First-principles data

Formula  Case  Functional  Remark  O 1s BE shift (initial state only) vs. mean O BE of the defect-free film [eV]  Defect-induced initial-state shift in the O 1s binding energy of the same atom [eV]
a-InGaZnO4 at a low density of 5.53 g/cm³  O atom (bonded to 2 In and 2 Ga; 3.64 Å from the defect) at an O vacancy holding one H (charge +1; as H on metal; the missing O was bonded to 1 In and 2 Zn; nearest metals Zn at 1.5 Å, Zn at 1.6 Å, In at 2.5 Å, Ga at 2.9 Å and Zn at 3.4 Å)  r²SCAN  not checked against measurements; a learned potential made the glass; without the cell's charged background, about 0.2 eV higher per unit of positive charge; with the core hole its sign may differ  0.47  -0.06
amorphous In-Ga-Zn oxide (In:Ga:Zn = 1:1:2)  O atom (bonded to 2 In and 1 Ga; 3.55 Å from the defect) at an O vacancy (charge +2; the missing O was bonded to 1 In, 1 Ga and 2 Zn; nearest metals Zn at 2.4 Å, In at 2.4 Å, Zn at 2.6 Å, Ga at 2.8 Å and Ga at 3.6 Å)  r²SCAN  not checked against measurements; a learned potential made the glass; includes a lasting rearrangement of the glass; without the cell's charged background, about 0.2 eV higher per unit of positive charge; with the core hole its sign may differ  0.11  0.00